Calculated properties

Calculations on a surface Zr atom (bonded to 5 O and 2 F; 1.4 Å below the surface's top heavy atom; one of 4 alike) of fluorinated monoclinic ZrO2(001), with 7.5 bridging F per nm² with r2SCAN+rVV10 yield a length of the shortest zirconium–oxygen bond of 1.97 Å, a longest Zr–O bond of 2.31 Å, a length of the shortest zirconium–fluorine bond of 2.14 Å and a longest Zr–F bond of 2.15 Å. With RPBE//rev-vdW-DF2, we obtain for the reaction Ru(C2H5)(Cp)* → Ru(Cp)* + C2H5* on Ru(10-11) (remark: the barrier may be far too high, as the path may not begin at the reactant's lowest pose) an intrinsic activation energy of the surface step, from the adsorbed reactant of 0.34 eV. With r2SCAN + T-matrix and Boltzmann transport, we obtain for B on C's site in 4H-SiC in P63mc (4H polytype, quasi-cubic (k) C site, neutral, 1 unpaired electron, 1e20 defects/cm³, averaged over directions) (remark: this method missed its lab check; leaves out scattering by the defect's spin or reorientation; rough, as its electronic state depends on the k-points; the force constants are rough) a k$_L$ (T = 300 K, boundary scattering length 20 nm) of 25.9 W/mK, a k$_L$ (T = 300 K, boundary scattering length 100 nm) of 57.1 W/mK and a k$_L$ (T = 300 K, boundary scattering length 1000 nm) of 107 W/mK. With HSE06-D3(BJ)//r2SCAN+rVV10, we obtain for the etch step (*O)3Si(CH3) + HF(g) + NH3(g) → (*O)3SiF + CH4(g) + NH3(g) (HF replacing CH3, with NH3 as the proton's relay) on amorphous SiO$_2$ with a surface Si-CH$_3$ density of 4.1 nm⁻² (Si center with bond distances of 1.61, 1.64 and 1.66 Å to O and 1.84 Å to C before reaction, 1.84 Å bond cleaved, 1.45 nm² simulation cell) (remark: not checked against measurements; one patch of a glass that a learned potential made; one site of one small amorphous model) an energy of co-adsorption of both molecules prior to reaction (exothermic negative) of -1.15 eV. Calculations on a free-standing 1.22 nm thick (100) film of PtAl in P213 (10 atomic layers, both faces Al/Pt-terminated and cut 0.92 Å above the next Al/Pt layer, 300 K, current along the less conductive in-plane <100> axis) with PBEsol + non-self-consistent spin-orbit coupling on rescaled r2SCAN geometries (remark: not checked against measurements) yield a ballistic conductance per width G/W at -0.2 eV relative to the Fermi level of 4.24 G₀/nm, a ballistic conductance per width G/W at -0.1 eV relative to the Fermi level of 4.34 G₀/nm, a ballistic conductance per width G/W at +0.1 eV relative to the Fermi level of 5.00 G₀/nm and a ballistic conductance per width G/W at +0.2 eV relative to the Fermi level of 5.02 G₀/nm. With DFT (LDA), we obtain for polar orthorhombic (Pca21) ZrO2 with Cd on 3.12% of the cation sites and compensating vacancies on 1.56% of the O sites (stress-free, one quasi-random Zr31CdO63 cell, single domain, axis 1 the long one and 3 along the polarization as counted from fluorite) (remark: not checked against measurements) an elastic constant C$_{11}$ of 384 GPa, an elastic constant C$_{22}$ of 375 GPa, an elastic constant C$_{33}$ of 368 GPa, an elastic constant C$_{23}$ of 131 GPa, an elastic constant C$_{13}$ of 131 GPa and an elastic constant C$_{12}$ of 162 GPa. With ωB97M-V//PBE0-D3(BJ), we obtain for the gas-phase reaction GeMe4 + NH3 → GeMe3(NH2) + CH4 (remark: not checked against measurements) a reaction enthalpy ΔH$_r$ at T = 298 K of -23.6 kJ/mol, a ΔG$_r$ at 298 K and 1 bar of -27 kJ/mol, a ΔG$_r$ at 500 K and 1 bar of -29 kJ/mol and a ΔG$_r$ at 700 K and 1 bar of -32 kJ/mol. With r2SCAN+rVV10, we obtain for single Mn atom on suspended graphene with a one-ring pore (six C atoms removed) and N substituted at its 6 rim sites (remark: this method missed its lab check) an E$_b$ at the lowest-energy site, relative to the free atom (positive = bound) of 4.48 eV, a ΔE at the most stable site vs. bulk Mn of -1.03 eV and an energy at the most stable site relative to an adatom on the pristine sheet of -4.07 eV. Calculations on AlCl surface species on a RuAl(100) slab with aluminum termination with detailed balance with unit sticking on rev-vdW-DF2 (remark: this method missed its lab check on binding energies) yield a lg(k$_{des}$/s⁻¹) at T = 200 °C of 0.9, a lg(k$_{des}$/s⁻¹) at T = 300 °C of 3.4 and a lg(k$_{des}$/s⁻¹) at T = 400 °C of 5.2. Calculations on the aqueous cleavage of the Al-O bond of [AlF2(H2O)3-OH2]⁺ by water (model with 3 extra explicit waters, water-for-water substitution in pure water) with LC-ωPBE-D3(BJ)/SMD//B3LYP-D4 (remark: this method missed its lab check; the change with temperature is unreliable; ωB97M-V's barriers on metals are below measured ones) yield a decadic logarithm of the Eyring–Polanyi rate per bond in s⁻¹ at 80 °C in neat water of 7.1 and a decadic logarithm of the Eyring–Polanyi rate per bond in s⁻¹ at 160 °C in neat water of 6.5. Calculations on a lone rhodium adatom at a close-packed Rh(100) step with RPBE (remark: the same calculation in r2SCAN+rVV10 missed its lab check on metal adatoms) yield an adatom adsorption energy at the lower step edge, referenced to the isolated atom (negative if bound) of -4.719 eV. Calculations on a C atom (in C2H6Al; bonded to 3 H and Al; one of 2 alike) of reacted AlMe3 (split into C2H6AlCl (with Cl from the slab, with no bond to the surface) and CH3 (on Si)) on Si(111), with one Cl on each top Si atom (coverage 0.87 per nm²) with PBEsol ΔSCF on r2SCAN+rVV10 geometries (remark: its lab check passed, but had no case like this; other products may be lower) yield a BE(C 1s) relative to E$_{vac}$ of the surface prior to adsorption (single-line experimental calibration) of 288.74 eV.